First-principles data

Compound & System & Theory & Remark & Scatter (1σ) of the core-level Ga 2p binding-energy shift (over 5 sites where that is Ga) [eV] & Scatter (1σ) of the core-level Zn 2p binding-energy shift (over 16 sites where that is Zn) [eV] \\
\hline
amorphous InGaZnO_x (In/Ga/Zn molar ratio 2/1/2) & nearest metal to an H on metal at interstitial H (charge -1) & HSE06 ΔSCF on r2SCAN geometries & not checked against measurements; a learned potential made the glass; some sites include a lasting rearrangement of the glass; most sites probably have a lower form & 0.18 & 0.33 \\